Calculated properties

the reaction H2O* + Cl* → HCl* + OH* on Mo(110) precovered with 5.3 Cl per nm², 1.12 nm² cell / optB88-vdW//rev-vdW-DF2 (remark: the same calculation in rev-vdW-DF2 missed its lab check on clean surfaces' barriers; an adsorbed state may be short-lived; the saddle has no imaginary mode on a rigid slab; the layer rearranges into a higher form than its reference, and a lower one may exist) / activation energy of the reverse reaction from the separately adsorbed products 0.21 eV
SiH3CH3* → SiH2CH3* + H* on the Ni-terminated δ-Ni2Si(100) surface (b < a < c setting) with 5.7 Cl/nm² preadsorbed, supercell area of 1.05 nm² / RPBE//rev-vdW-DF2 (remark: the layer rearranges into a higher form than its reference, and a lower one may exist; the saddle is mainly another motion than the bond's breaking) / activation energy of the reverse reaction from the separately adsorbed products 0.57 eV
reaction Ru(cyclo[CCHCHCHCH])* → Ru* + cyclo[CCHCHCHCH]* on Ru/Si-terminated CsCl-type RuSi(110) precovered with 14.4 Si per nm², supercell area of 0.97 nm² / r2SCAN+rVV10//rev-vdW-DF2 (remark: the same calculation in rev-vdW-DF2 missed its lab check on clean surfaces' barriers; the surface itself rearranges; the layer rearranges into a higher form than its reference, and a lower one may exist; only an estimate, as no saddle converged) / activation energy of the reverse reaction from the separately adsorbed products 2.13 eV
reaction SiH3CH3* → CH3* + SiH3* on Si-terminated CoSi2(111) precovered with 5.4 CH3 per nm², supercell area of 1.12 nm² / r2SCAN+rVV10//rev-vdW-DF2 (remark: the same calculation in rev-vdW-DF2 missed its lab check on clean surfaces' barriers; the surface itself rearranges; the layer rearranges into a lower form than its reference) / activation energy of the reverse reaction from the separately adsorbed products 2.86 eV
the reaction Rh(CH2CHCH2)(CO)2* → Rh(CH2CHCH2)(CO)* + CO* on Al/Rh-terminated RhAl(110) precovered with 4.0 Al(CH3) per nm², 1.01 nm² cell / optB88-vdW//rev-vdW-DF2 (remark: the same calculation in rev-vdW-DF2 missed its lab check on clean surfaces' barriers) / activation energy of the reverse reaction from the separately adsorbed products 0.89 eV / transition-state energy referenced to the vapour-phase reactant -2.46 eV / change in apparent activation energy relative to the clean surface, both measured from the gas phase 0.17 eV
the reaction CH3CH2OH* → CH3CH2O* + H* on Ru(0001) precovered with 1.9 chd per nm², 1.59 nm² cell, chd: 1,3-cyclohexadiene / RPBE//rev-vdW-DF2 / activation energy of the reverse reaction from the separately adsorbed products 1.26 eV
reaction Ir(MeCp)(chd)* → Ir(chd)* + (MeCp)* on Ir(111) precovered with 5.6 CO per nm², 1.61 nm² cell, chd: 1,3-cyclohexadiene / optB88-vdW//rev-vdW-DF2 (remark: the same calculation in rev-vdW-DF2 missed its lab check on clean surfaces' barriers; DFT didn't follow the whole path) / activation energy of the reverse reaction from the separately adsorbed products 3.27 eV
surface step SiH3CH3* → CH3* + SiH3* on Si-terminated tetragonal MoSi2(112) with a preadsorbed Br coverage of 6.5 nm⁻², supercell area of 1.24 nm² / rev-vdW-DF2 (remark: this method missed its lab check on clean surfaces' barriers; the surface itself rearranges; the layer rearranges into a higher form than its reference, and a lower one may exist; the layer has a lower arrangement that the search missed) / activation energy of the reverse reaction from the separately adsorbed products 2.52 eV